Ca1 H8 Mg2 Os1 (P-3m1, #164) by r2SCAN meta-GGA => crystallographic density D_x 4.12 g/cm³, energy relative to competing phases 14 meV per atom, energy of cohesion 3.16 eV per atom
Bi2 La1 O3 (P-3m1, #164) by a learned potential, harmonic, on a structure that the potential relaxed and DFT didn't => MLIP-predicted lowest ω_opt(Γ) (< 0 if imaginary) 17 cm^-1, maximum phonon frequency at Γ from a machine-learned interatomic potential (no NAC) 703 cm^-1, lowest phonon frequency at cell-doubling wavevectors from a machine-learning potential (negative if imaginary) 10 cm^-1, imaginary soft-mode frequency from an ML potential (most negative value, 0 if none) -106 cm^-1, upper limit of the phonon spectrum predicted by an ML potential 704 cm^-1